Simulation summary

Crystal & Space group & System & Theory & Remark & Result \\
\hline
HfZrO4 & Pc & Al on Hf's site next to Si on Hf's site, polar orthorhombic phase, Hf and Zr in alternate (001) planes, charge 0, spin 1/2, about C1 symmetry, nucleus: O with 1 Al at 1.83 Å and 1 Zr at 2.15 Å, with the most spin & PBEsol on HSE06 geometries & a lower, rearranged state exists & Fermi contact hyperfine coupling a_iso of ¹⁷O -28.5 MHz; anisotropic part b of the ¹⁷O hyperfine interaction (A∥ = a_iso + 2b) -89.8 MHz; nuclear quadrupole coupling constant of ¹⁷O -9.03 MHz; site spin magnetisation (Voronoi-cell integration) 0.586 electrons \\
monoclinic gallium sesquioxide & - & silicon–carbon defect pair (Si_Ga–C_O), charge 0, spin 1/2, on the Ga site with 4 O at a mean 1.84 Å and the O site with 3 Ga at a mean 1.87 Å, about C1 symmetry, nucleus: O with 3 Ga at 1.85 to 1.94 Å, 2.97 Å from the atom with the most spin & r2SCAN on HSE06 geometries & in a test radical the isotropic part was over 25% off the all-electron value & Fermi contact hyperfine coupling a_iso of ¹⁷O -11.1 MHz; anisotropic part b of the ¹⁷O hyperfine interaction (A∥ = a_iso + 2b) -4.80 MHz \\
monoclinic ZrO2 & P21/c & Sc on Zr's site, charge 0, spin 1/2, about C1 symmetry, nucleus: O with 3 Zr at 2.04 to 2.18 Å, 2.82 Å from the atom with the most spin & HSE06 hybrid DFT & a lower, rearranged state exists & Fermi contact hyperfine coupling a_iso of ¹⁷O -6.81 MHz; anisotropic part b of the ¹⁷O hyperfine interaction (A∥ = a_iso + 2b) -7.35 MHz; nuclear quadrupole coupling constant of ¹⁷O -1.11 MHz; nuclear quadrupole coupling asymmetry η 0.52; site spin magnetisation (Voronoi-cell integration) 0.041 electrons; l = 0 projected spin population in the atom's PAW sphere 0.001 electrons \\
rutile titanium(IV) oxide & - & substitutional iridium on the titanium site (Ir_Ti), charge +3, spin 1, about D2h symmetry, nucleus: O with 3 Ti at 1.93 to 2.01 Å, 3.5 Å from the atom with the most spin, mean of 4 alike & DD-PBE0 on HSE06 geometries & the ground state is unsure & Fermi contact hyperfine coupling a_iso of ¹⁷O -0.61 MHz; anisotropic part b of the ¹⁷O hyperfine interaction (A∥ = a_iso + 2b) -1.16 MHz; site spin magnetisation (Voronoi-cell integration) 0.013 electrons \\
A-lanthanum sesquioxide & - & nitrogen–aluminum defect pair (N_O–Al_La), charge 0, spin 1/2, on the O site with 6 La at a mean 2.73 Å, about Cs symmetry, nucleus: O with 4 La at 2.36 to 2.48 Å, 4.75 Å from the atom with the most spin & HSE06 hybrid DFT & this charge is never the stable one & Fermi contact hyperfine coupling a_iso of ¹⁷O -8.94 MHz; anisotropic part b of the ¹⁷O hyperfine interaction (A∥ = a_iso + 2b) -3.13 MHz; nuclear quadrupole coupling constant of ¹⁷O -0.66 MHz; nuclear quadrupole coupling asymmetry η 0.77; site spin magnetisation (Voronoi-cell integration) 0.019 electrons; l = 0 projected spin population in the atom's PAW sphere 0.001 electrons \\
HfO2 & Pca21 & Ta on Hf's site next to interstitial H, charge -1, spin 1/2, about C1 symmetry, nucleus: O with 3 Hf at 2.05 to 2.14 Å and 1 Ta at 2.73 Å, 2.73 Å from the atom with the most spin & HSE06 hybrid DFT & the electron may be partly the host's own & Fermi contact hyperfine coupling a_iso of ¹⁷O -9.86 MHz; anisotropic part b of the ¹⁷O hyperfine interaction (A∥ = a_iso + 2b) -0.94 MHz; nuclear quadrupole coupling constant of ¹⁷O -1.12 MHz; nuclear quadrupole coupling asymmetry η 0.80; site spin magnetisation (Voronoi-cell integration) 0.012 electrons; l = 0 projected spin population in the atom's PAW sphere 0.001 electrons \\
corundum (aluminum(III) oxide) & - & substitutional osmium on the aluminum site (Os_Al), charge -2, spin 1/2, about C1 symmetry, nucleus: O with 4 Al at 1.84 to 2.05 Å, 4.78 Å from the atom with the most spin & DD-PBE0 on HSE06 geometries & this charge is never the stable one & Fermi contact hyperfine coupling a_iso of ¹⁷O -9.34 MHz; anisotropic part b of the ¹⁷O hyperfine interaction (A∥ = a_iso + 2b) -1.13 MHz; nuclear quadrupole coupling constant of ¹⁷O 3.83 MHz; site spin magnetisation (Voronoi-cell integration) 0.007 electrons \\
magnesium monoxide & - & lithium–lithium defect pair (Li_Mg–Li_Mg), charge 0, spin 1, about D2h symmetry, nucleus: O with 5 Mg at 2.07 to 2.10 Å and 1 Li at 2.12 Å, 3.04 Å from the atom with the most spin, mean of 4 alike & DD-PBE0 on HSE06 geometries & HSE06, which gave the structure, may spread the hole too far & Fermi contact hyperfine coupling a_iso of ¹⁷O -2.84 MHz; anisotropic part b of the ¹⁷O hyperfine interaction (A∥ = a_iso + 2b) -2.92 MHz; nuclear quadrupole coupling constant of ¹⁷O -0.66 MHz; site spin magnetisation (Voronoi-cell integration) 0.038 electrons \\
HfSiO4 & I41/amd & Al on Si's site next to F on O's site, charge -1, spin 1/2, about Cs symmetry, nucleus: O with 1 Si at 1.63 Å and 2 Hf at 2.11 to 2.25 Å, 4.35 Å from the atom with the most spin, mean of 2 alike & PBEsol on HSE06 geometries & this charge is never the stable one & Fermi contact hyperfine coupling a_iso of ¹⁷O -4.32 MHz; anisotropic part b of the ¹⁷O hyperfine interaction (A∥ = a_iso + 2b) -0.12 MHz; site spin magnetisation (Voronoi-cell integration) 0.002 electrons \\
tetragonal rutile tin(IV) oxide & - & indium–aluminum defect pair (In_Sn–Al_Sn), charge -1, spin 1/2, about Cs symmetry, nucleus: O with 1 Al at 1.95 Å and 2 Sn at 2.05 to 2.06 Å, 2.68 Å from the atom with the most spin, mean of 2 alike & HSE06 hybrid DFT & - & Fermi contact hyperfine coupling a_iso of ¹⁷O -3.94 MHz; anisotropic part b of the ¹⁷O hyperfine interaction (A∥ = a_iso + 2b) -5.01 MHz; nuclear quadrupole coupling constant of ¹⁷O 5.65 MHz; nuclear quadrupole coupling asymmetry η 0.38; site spin magnetisation (Voronoi-cell integration) 0.026 electrons; l = 0 projected spin population in the atom's PAW sphere 0.001 electrons \\
monoclinic indium gallium zinc oxide & P2/m & oxygen divacancy (V_O–V_O), Ga and Zn ordered in rows, charge +1, spin 1/2, on the O site with 3 In and 1 Zn at a mean 2.12 Å and the O site with 3 In and 1 Zn at a mean 2.12 Å, about C2h symmetry, nucleus: O with 1 Ga at 1.95 Å and 3 In at 2.18 to 2.26 Å, 2.18 Å from the atom with the most spin, mean of 4 alike & HSE06 hybrid DFT & this charge is never the stable one & Fermi contact hyperfine coupling a_iso of ¹⁷O -21.1 MHz; anisotropic part b of the ¹⁷O hyperfine interaction (A∥ = a_iso + 2b) -4.60 MHz; nuclear quadrupole coupling constant of ¹⁷O -1.65 MHz; nuclear quadrupole coupling asymmetry η 0.17; site spin magnetisation (Voronoi-cell integration) 0.026 electrons; l = 0 projected spin population in the atom's PAW sphere 0.003 electrons \\
cubic yttrium sesquioxide & - & hydrogen–hydrogen defect pair (H_i–H_i), charge +1, spin 1/2, about C1 symmetry, nucleus: O with 4 Y at 2.21 to 2.33 Å, 2.55 Å from the atom with the most spin & DD-PBE0 on HSE06 geometries & this charge is never the stable one & Fermi contact hyperfine coupling a_iso of ¹⁷O -11.8 MHz; anisotropic part b of the ¹⁷O hyperfine interaction (A∥ = a_iso + 2b) -8.60 MHz; nuclear quadrupole coupling constant of ¹⁷O -0.81 MHz; site spin magnetisation (Voronoi-cell integration) 0.048 electrons \\